HSE06 ΔSCF on r2SCAN+rVV10 geometries gives a surface Si atom (bonded to 3 Si, and to Ge of the adsorbate; 0.3 Å below the adsorbate-free surface's top heavy atom) beside reacted GeH4 (split into GeH3 (on Si) and H (on Si)) on bare Si(100), with buckled dimers (p(2×2)) (coverage 0.85 per nm²) (remark: its lab check passed, but had no case like this; other products may be lower) a Si 2p3/2 core-level binding energy (CLBE, from the surface's pre-adsorption vacuum level, aligned to one measured peak) of 104.59 eV and a silicon 2p3/2 core-electron binding energy shift (ΔCEBE) from the same level in the substrate of 0.29 eV. PBEsol ΔSCF on r2SCAN+rVV10 geometries gives a surface Si atom (bonded to 3 Co and 3 Si, and to F of the adsorbate; 0.1 Å below the adsorbate-free surface's top heavy atom) beside adsorbed atomic F on CoSi2(111) (bare, Si-Co-Si termination) (areal coverage of 0.91 per square nanometer) (remark: its lab check passed, but had no case like this) a Si 2p3/2 binding energy (referenced to the Fermi level, calibrated to one measured line) of 99.87 eV and a silicon 2p3/2 core-electron binding energy shift (ΔCEBE) from the same level in the substrate of 0.30 eV. HSE06 ΔSCF on r2SCAN+rVV10 geometries predicts that a surface Si atom (bonded to 3 O, and to F of the adsorbate; 1.8 Å below the adsorbate-free surface's top heavy atom) beside reacted ClF3 (split into ClF2HO (with OH from the slab, with no bond to the surface) and F (on Si)) on α-cristobalite SiO2(101) with 4.9 Q³ silanols/nm² (areal coverage of 0.61 per square nanometer) (remark: its lab check passed, but had no case like this; other products may be lower) has a Si 2p3/2 core-level binding energy (CLBE, from the surface's pre-adsorption vacuum level, aligned to one measured peak) of 109.17 eV and a silicon 2p3/2 core-electron binding energy shift (ΔCEBE) from the same level in the substrate of 0.48 eV. RPBE ΔSCF on r2SCAN+rVV10 geometries predicts that a surface Si atom (bonded to 4 Ni, and to B of the adsorbate; 0.1 Å above the adsorbate-free surface's top heavy atom) beside reacted BCl3 (split into BCl2 (on Ni and Si) and Cl (on Si)) on clean NiSi(010) surface (indexed in Pnma with b as the shortest axis) (areal coverage of 0.89 per square nanometer) (remark: its lab check passed, but had no case like this; the thin slab distorts; the surface is metastable, as it has a lower form; other products may be lower) has a Si 2p3/2 binding energy (referenced to the Fermi level, calibrated to one measured line) of 98.92 eV and a silicon 2p3/2 core-electron binding energy shift (ΔCEBE) from the same level in the substrate of -0.75 eV.